Ca<sub>11</sub>Fe<sub>2</sub>N<sub>10</sub> (Cm) / r2SCAN shifted to the HSE06 gap / real part of the refractive index for E ∥ c at 589 nm 2.47 / RI (589 nm, ⊥ bc plane) 2.75 / index of refraction for b-polarized light (589 nm) 2.83
K<sub>4</sub>Sr<sub>2</sub>SnP<sub>4</sub> (Cc) / r2SCAN+rVV10 shifted to the HSE06 gap / RI at 589 nm (vibration direction 24° from a) 2.78 / principal refractive index at 589 nm (axis inclined 21° to c) 2.80 / index of refraction for b-polarized light (589 nm) 2.83
TlBa<sub>2</sub>FeO<sub>5</sub> (Cmc2<sub>1</sub>) / r2SCAN+U shifted to the HSE06 gap / a-axis refractive index at 589 nm 2.25 / index of refraction for b-polarized light (589 nm) 2.19 / real part of the refractive index for E ∥ c at 589 nm 2.15
K(IF<sub>5</sub>)<sub>2</sub>(HF<sub>2</sub>) (I4/mcm) / r2SCAN shifted to the HSE06 gap / n<sub>⊥c</sub> (λ = 589 nm) 1.52 / real part of the refractive index for E ∥ c at 589 nm 1.58
C<sub>12</sub>H<sub>9</sub>Cl<sub>5</sub>FeN<sub>3</sub>P<sub>3</sub> (P2<sub>1</sub>/m) / r2SCAN+rVV10 shifted to the HSE06 gap / index of refraction for b-polarized light (589 nm) 1.72 / principal refractive index at 589 nm (axis inclined 51° to c) 1.84 / RI at 589 nm (vibration direction 35° from a) 1.92
MnGa<sub>2</sub>SeS<sub>3</sub> (P1) / r2SCAN shifted to the HSE06 gap / principal refractive index at 589 nm (axis inclined 39° to c) 2.44 / RI at 589 nm (vibration direction 42° from a) 2.47 / n(589 nm) at 49° from the b axis 2.48
PdIrF6 (R-3) / r2SCAN shifted to the HSE06 gap / n<sub>⊥c</sub> (λ = 589 nm) 2.37 / real part of the refractive index for E ∥ c at 589 nm 2.55
C<sub>13</sub>H<sub>10</sub>BF<sub>2</sub>N<sub>3</sub> (Cc) / r2SCAN+rVV10 shifted to the HSE06 gap / principal refractive index at 589 nm (axis inclined 24° to c) 1.67 / index of refraction for b-polarized light (589 nm) 2.83 / RI at 589 nm (vibration direction 45° from a) 3.02
Cs4ErY3Se8 (R-3m) / r2SCAN+rVV10 shifted to the HSE06 gap / n<sub>⊥c</sub> (λ = 589 nm) 2.44 / real part of the refractive index for E ∥ c at 589 nm 2.36
La<sub>3</sub>MgAlTe<sub>7</sub> (P6<sub>3</sub>) / r2SCAN+rVV10 shifted to the HSE06 gap / n<sub>⊥c</sub> (λ = 589 nm) 3.44 / real part of the refractive index for E ∥ c at 589 nm 3.45
Rb<sub>2</sub>CdSnSe<sub>4</sub> (I-42m) / r2SCAN+rVV10 shifted to the HSE06 gap / n<sub>⊥c</sub> (λ = 589 nm) 2.41 / real part of the refractive index for E ∥ c at 589 nm 2.65
RbAg<sub>2</sub>PSe<sub>4</sub> (I222) / r2SCAN+rVV10 shifted to the HSE06 gap / a-axis refractive index at 589 nm 2.78 / index of refraction for b-polarized light (589 nm) 2.80 / real part of the refractive index for E ∥ c at 589 nm 2.59
Be(H<sub>2</sub>PO<sub>2</sub>)<sub>2</sub> (P4<sub>1</sub>2<sub>1</sub>2) / r2SCAN+rVV10 shifted to the HSE06 gap / n<sub>⊥c</sub> (λ = 589 nm) 1.60 / real part of the refractive index for E ∥ c at 589 nm 1.58
MnTi<sub>2</sub>NbO<sub>8</sub> (Cmmm) / r2SCAN+U shifted to the HSE06 gap / a-axis refractive index at 589 nm 2.36 / index of refraction for b-polarized light (589 nm) 2.40 / real part of the refractive index for E ∥ c at 589 nm 2.64
LiTlNpF₆ (P3̄1c, No. 163) / r2SCAN shifted to the HSE06 gap / n<sub>⊥c</sub> (λ = 589 nm) 1.55 / real part of the refractive index for E ∥ c at 589 nm 1.54
Cs<sub>4</sub>KAg<sub>3</sub>F<sub>12</sub> (I4/mmm) / r2SCAN shifted to the HSE06 gap / n<sub>⊥c</sub> (λ = 589 nm) 3.37 / real part of the refractive index for E ∥ c at 589 nm 3.41
CuNO<sub>3</sub> (R-3c) / r2SCAN shifted to the HSE06 gap / n<sub>⊥c</sub> (λ = 589 nm) 4.28 / real part of the refractive index for E ∥ c at 589 nm 2.74
Rb<sub>3</sub>Bi<sub>2</sub>Cl<sub>6</sub>F<sub>3</sub> (P-3m1) / r2SCAN+rVV10 shifted to the HSE06 gap / n<sub>⊥c</sub> (λ = 589 nm) 1.84 / real part of the refractive index for E ∥ c at 589 nm 1.83
C4H4Br4O4Pb3 (Pbcn) / r2SCAN shifted to the HSE06 gap with spin–orbit coupling / a-axis refractive index at 589 nm 2.26 / index of refraction for b-polarized light (589 nm) 2.26 / real part of the refractive index for E ∥ c at 589 nm 2.29
FrCl<sub>5</sub> (C2/m) / r2SCAN+rVV10 shifted to the HSE06 gap / index of refraction for b-polarized light (589 nm) 1.61 / principal refractive index at 589 nm (axis inclined 15° to c) 2.16 / RI at 589 nm (vibration direction 51° from a) 2.59
InGa<sub>7</sub>O<sub>12</sub> (P-1) / r2SCAN shifted to the HSE06 gap / n(589 nm) at 37° from the b axis 1.89 / RI at 589 nm (vibration direction 33° from a) 1.90 / principal refractive index at 589 nm (axis inclined 43° to c) 1.92
Rb<sub>2</sub>YBiS<sub>4</sub> (P2/m) / r2SCAN+rVV10 shifted to the HSE06 gap / n(589 nm) nearly ⊥ ab 2.43 / index of refraction for b-polarized light (589 nm) 2.67 / RI at 589 nm (vibration direction 4° from a) 2.68
BaCaMgSe3 (Cmcm) / r2SCAN+rVV10 shifted to the HSE06 gap / a-axis refractive index at 589 nm 2.35 / index of refraction for b-polarized light (589 nm) 2.34 / real part of the refractive index for E ∥ c at 589 nm 2.35
KLiPbF4 (P21/m) / r2SCAN shifted to the HSE06 gap with spin–orbit coupling / index of refraction for b-polarized light (589 nm) 1.62 / n(589 nm) nearly ⊥ ab 1.64 / RI at 589 nm (vibration direction 5° from a) 1.65
GdOF (P4/nmm) / r2SCAN shifted to the HSE06 gap / n<sub>⊥c</sub> (λ = 589 nm) 1.83 / real part of the refractive index for E ∥ c at 589 nm 1.77 [measured: GdOF (phase not stated): refractive index = 1.8 (at 589 nm)]
LaAmI4 (C2/c) / r2SCAN+rVV10 shifted to the HSE06 gap / real part of the refractive index for E ∥ c at 589 nm 1.83 / 589 nm index of refraction with vibration direction approximately normal to (100) 2.38 / index of refraction for b-polarized light (589 nm) 2.56
CsTl<sub>2</sub>SeF (P2<sub>1</sub>/m) / r2SCAN+rVV10 shifted to the HSE06 gap / n(589 nm, E ⊥ ab) 2.55 / a-axis refractive index at 589 nm 3.19 / index of refraction for b-polarized light (589 nm) 3.69
C<sub>16</sub>H<sub>14</sub>F<sub>3</sub>NO<sub>3</sub> (P-1) / r2SCAN+rVV10 shifted to the HSE06 gap / RI at 589 nm (vibration direction 51° from a) 1.53 / n(589 nm) at 40° from the b axis 1.80 / principal refractive index at 589 nm (axis inclined 13° to c) 1.82
Sr<sub>5</sub>Se<sub>7</sub> (P-1) / r2SCAN+rVV10 shifted to the HSE06 gap / RI at 589 nm (vibration direction 54° from a) 2.23 / n(589 nm) at 35° from the b axis 2.24 / principal refractive index at 589 nm (axis inclined 22° to c) 2.90
C<sub>12</sub>H<sub>14</sub>N<sub>4</sub> (P-1) / r2SCAN+rVV10 shifted to the HSE06 gap / RI at 589 nm (vibration direction 42° from a) 1.60 / n(589 nm) at 37° from the b axis 1.97 / RI at 589 nm (vibration direction 49° from a) 2.15
Li<sub>2</sub>CaCdCl<sub>6</sub> (R3) / r2SCAN shifted to the HSE06 gap / n<sub>⊥c</sub> (λ = 589 nm) 1.77 / real part of the refractive index for E ∥ c at 589 nm 1.76
Ba<sub>2</sub>AcUO<sub>6</sub> (P2<sub>1</sub>/c) / r2SCAN+U shifted to the HSE06 gap / n(589 nm) nearly ⊥ ab 1.99 / index of refraction for b-polarized light (589 nm) 2.00 / RI at 589 nm (vibration direction 4° from a) 2.01